DFT results

## rhombohedral PaUC2 (R-3m, no. 166)
r2SCAN meta-GGA results
G-modulus: 67 GPa
Young's modulus (Y): 174 GPa

## (021) orthorhombic Tl4SeI2 surface (Cmce, no. 64)
r2SCAN+rVV10 results
remark: perhaps lowered by a distortion
surface energy per unit area: 0.16 J m-2